Calculated properties

We ran scalar-relativistic r2SCAN on an isolated pair of neutral Ni and Ag atoms (lowest electronic state found, head-on collision, by centre-of-mass energy) (remark: not checked against measurements) and found that its minimum approach distance at an energy of 1 eV is 1.835 Å, its minimum approach distance at an energy of 3 eV is 1.729 Å, its minimum approach distance at an energy of 10 eV is 1.544 Å, its minimum approach distance at an energy of 30 eV is 1.327 Å, its minimum approach distance at an energy of 100 eV is 1.067 Å and its minimum approach distance at an energy of 300 eV is 0.830 Å.
We ran scalar-relativistic Hartree-Fock on an isolated pair of neutral O and Ag atoms (lowest electronic state found, head-on collision, by centre-of-mass energy) (remark: not checked against measurements) and found that its minimum approach distance at an energy of 1000 eV is 0.4556 Å and its minimum approach distance at an energy of 3000 eV is 0.2953 Å.